Computed values

| formula | system | theory | remark | ¹⁰¹Ru A-tensor principal component (smallest in magnitude) [MHz] | ¹⁰¹Ru A-tensor eigenvalue with the second-largest absolute value [MHz] | A(¹⁰¹Ru) principal component of largest magnitude [MHz] | core-polarisation contribution to the isotropic ¹⁰¹Ru hyperfine constant [MHz] |
|---|---|---|---|---|---|---|---|
| α-germanium | ruthenium on a lattice site, at the measured lattice, charge -1, spin 1/2, about C3v symmetry, nucleus: Ru with 4 Ge at 2.34 to 2.37 Å, part of the defect and with the most spin | HSE | transition-metal guests' couplings missed their lab check; sensitive to the k-mesh; rough, as it's sensitive to the k-mesh; the orbital term is left out, and may be large | -34.6 | 39.4 | 39.4 | 7.97 |